Simulation summary

Compound  Case  Functional  Remark  ΔE vs. Pca2_1 [meV per formula unit]
tetragonal P42/nmc phase of Hf0.5Zr0.5O2 with Y (3.12% of cation sites) and Ga (3.12% of cation sites), charge-balanced by vacancies on 1.56% of the O sublattice  zero stress, one Hf15Zr15YGaO63 special quasirandom structure (SQS)  PBEsol  the same calculation in r2SCAN+rVV10 missed its lab check  13.2
Sb:ZrO2 in the antipolar Pbca phase, 12.5 cation% Sb, with compensating V_O on 3.12% of O sites  zero stress, one Zr28Sb4O62 special quasirandom structure (SQS)  HSE06 on r2SCAN+rVV10 geometries  not checked against measurements  26.0
t-phase Hf0.5Zr0.5O2 (space group P42/nmc) with 12.5 cation% Lu and 12.5 cation% Nb  zero stress, one Hf12Zr12Lu4Nb4O64 special quasirandom structure (SQS)  r2SCAN+rVV10  this method missed its lab check  8.7
co-substituted orthorhombic HfO2 (space group Pbcn, No. 60) with 3.12% Al occupancy of the cation sites and 1.56% F occupancy of the anion sites  zero stress, one Hf31AlO63F special quasirandom structure (SQS)  PBEsol  not checked against measurements  50.0
Ce-doped m-Hf0.5Zr0.5O2 (P21/c), 6.25 cat% Ce  zero stress, one Hf15Zr15Ce2O64 special quasirandom structure (SQS)  r2SCAN  not checked against measurements  -41.1
monoclinic (P21/c) ZrO2 with Si on 3.12% of the cation sites and uncompensated vacancies on 1.56% of the O sites  stress-free, one quasi-random Zr31SiO63 cell  LDA  not checked against measurements  -17.7
tetragonal (P42/nmc) ZrO2 with Nd on 12.5% of the cation sites and compensating vacancies on 3.12% of the O sites  stress-free, one quasi-random Zr28Nd4O62 cell  HSE06 on r2SCAN+rVV10 geometries  the same calculation in r2SCAN+rVV10 missed its lab check; the polar phase is strongly distorted  -22.8
non-polar orthorhombic (Pbcn) HfO2 with La on 3.12% of the cation sites and F on 1.56% of the anion sites  stress-free, one quasi-random Hf31LaO63F cell  LDA  not checked against measurements  117.0
Cd:HfO2 in the antipolar Pbca phase, 3.12 cation% Cd, with compensating V_O on 1.56% of O sites  zero stress, one Hf31CdO63 special quasirandom structure (SQS)  LDA  not checked against measurements  -16.3
beryllium-doped tetragonal Hf0.5Zr0.5O2 (space group P42/nmc) with Be on 6.25% of its cation sites and compensating vacancies on 3.12% of its O sites  zero stress, one Hf15Zr15Be2O62 special quasirandom structure (SQS)  r2SCAN+rVV10  this method missed its lab check  -11.6
Sc-substituted Pbca Hf0.5Zr0.5O2 (6.25% of cation sites) carrying both compensating (1.56%) and uncompensated (1.56%) vacancies on the O sublattice  zero stress, one Hf15Zr15Sc2O62 special quasirandom structure (SQS)  LDA  not checked against measurements  -15.1
Pbca HfO2 doped with 6.25% Sn on the cation sublattice plus 1.56% uncompensated vacancies on the O sublattice  zero stress, one Hf30Sn2O63 special quasirandom structure (SQS)  HSE06 on r2SCAN+rVV10 geometries  not checked against measurements  -6.3
antipolar orthorhombic (Pbca) Hf0.5Zr0.5O2 with Y on 3.12% of the cation sites, Sc on 3.12% of the cation sites and compensating vacancies on 1.56% of the O sites  stress-free, one quasi-random Hf15Zr15YScO63 cell  HSE06 on r2SCAN+rVV10 geometries  not checked against measurements  -7.0
Y,F-codoped t-ZrO2 (P42/nmc) with 3.12% Y on the cation sublattice and 1.56% F on the anion sublattice  zero stress, one Zr31YO63F special quasirandom structure (SQS)  PBEsol  the same calculation in r2SCAN+rVV10 missed its lab check  27.2
barium-doped tetragonal HfO2 (space group P42/nmc) with Ba on 9.38% of its cation sites and compensating vacancies on 4.69% of its O sites  zero stress, one Hf29Ba3O61 special quasirandom structure (SQS)  PBEsol  the same calculation in r2SCAN+rVV10 missed its lab check; a more distorted form of the stress-free polar phase is lower; the tetragonal cell is distorted, and is tetragonal only on average  -67.4
monoclinic (P21/c) HfO2 with Nd on 12.5% of the cation sites and compensating vacancies on 3.12% of the O sites  stress-free, one quasi-random Hf28Nd4O62 cell  r2SCAN  not checked against measurements; the polar phase is strongly distorted  -26.8